DFT results

tetragonal RuMnO₄(110) surface (#109), 2 O termination above MnRu by r2SCAN → work function Φ 6.40 eV
γ-Ca₂SiO₄ (#62), Ca vacancy defect, 4a site at x = 0, y = 0, z = 0, growth conditions giving the lowest defect formation energy by r2SCAN with HSE06 band edges (remark: further charges may be stable) → formation energy (E_F = E_g/2) 1.39 eV
monoclinic ordered Hf₀.₅Zr₀.₅O₂ (#7), vacancy–H defect pair (v(O)–Hᵢ), ordered arrangement of the alloy atoms by HSE06 (remark: the atom fills the vacancy) → metastable transition level ε(+2/+1) measured from the VBM 1.18 eV, metastable transition level ε(+2/+1) measured down from the CBM 4.41 eV, metastable transition level ε(+1/0) measured from the VBM 5.00 eV, metastable transition level ε(+1/0) measured down from the CBM 0.59 eV, metastable transition level ε(0/−1) measured from the VBM 4.81 eV, metastable transition level ε(0/−1) measured down from the CBM 0.77 eV
hexagonal AgCaSb(11-20) surface (#186), AgCaSb termination above AgCaSb by r2SCAN+rVV10 → mean of the two principal surface stresses (tension positive) 0.4 N/m
Ni0.875Mg0.125TiO3 (R-3), random alloy by HSE06 → theoretical VBM–CBM gap 4.29 eV
hexagonal antiperovskite BiBa₃N(10-11) surface, half a plane of N termination above 2 Ba by r2SCAN+rVV10 → surface relaxation Δz of the outer N atoms (relative to the slab center, outward positive) 0.07 Å
monoclinic RuSbS(100) surface (#14), Sb termination above Ru, from the bulk band edges by r2SCAN → valence band maximum below the vacuum level 4.95 eV
alpha-quartz SiO2 (P3221), Hf on Si's site next to Mg on Si's site by r2SCAN → transition level ε(−1/−2) measured from the VBM 2.81 eV
orthorhombic InMg₂LiSe₄ (#31), Mg on the In site by r2SCAN+rVV10 with HSE06 band edges (remark: further charges may be stable) → no. of unpaired electrons for defect charge 0 1, no. of unpaired electrons for defect charge -1 0.00
NiRhGe (Pnma), random alloy by r2SCAN → alloy formation energy relative to the end members 1.3 meV per atom, regular solution parameter Ω 0.008 eV per shared site, D_calc 10.07 g/cm^3, excess volume relative to Vegard's law 1.4 %
β-Si3N4 (P63/m), vacancy of Si next to interstitial O by r2SCAN (remark: v_Si–O_i(0) can rearrange into a lower defect; v_Si–O_i(-1) can rearrange into a lower defect; v_Si–O_i can rearrange into a lower defect) → transition level ε(0/−1) measured from the VBM 0.91 eV
BeO (P63mc), N migration by the vacancy mechanism, wurtzite, on O's site, paired with a vacancy of O, charge +1 by HSE06 → migration barrier in the (0 0 1) plane 2.52 eV, maximum E_saddle among steps that move the dopant 2.02 eV